Calculated properties

ScCrAs2 [R-3m] | SevenNet-l3i5 (machine-learned potential) (remark: without LO-TO splitting) | highest phonon wavenumber at q = 0 (without LO–TO splitting): 217 cm^-1